DFT results

Crystal, Space group, Functional, Result
cubic TlCu4Ca, "F-43m, no. 216", MACE-MPA-0 (machine-learned potential), shear modulus (Hill average) 31.58 GPa; Young's modulus (Hill average) 82.53 GPa; elastic constant C11 104.7 GPa; elastic constant C12 54.36 GPa; elastic constant C44 36.77 GPa; Poisson's ratio (Hill average) 0.307
tetragonal AgPdY2, "P4/mmm, no. 123", PBEsol, elastic Debye temperature 235.5 K